{"compound": "ZrTi3Se8", "space_group": "R-3m", "system": "sheet, 2 layers", "method": "DFT (LDA)", "N(E) within ~0.2 eV of E_F [states/eV per atom]": 0.179}
{"compound": "hexagonal TiTe₂", "space_group": "P6₃mc, #186", "system": "2D slab, 4 layers", "method": "DFT (LDA)", "N(E) within ~0.2 eV of E_F [states/eV per atom]": 0.522}
{"compound": "rhombohedral Ni₃PtCo(11-20) slab", "space_group": "R3m, #160", "system": "5.1 Å film", "method": "DFT (LDA)", "N(E) within ~0.2 eV of E_F [states/eV per atom]": 1.602, "spin polarization near E_F [%]": -82.48, "max. atomic spin moment m_s [μ_B]": 1.894}
{"compound": "MgCoGa2", "space_group": "P21/c", "system": "(010) surface, 3.6 Å film", "method": "DFT-PBEsol", "remark": "doubtful: the average over energy may be far from the value at the Fermi level itself, and can even change the other way", "N(E) within ~0.2 eV of E_F [states/eV per atom]": 0.434}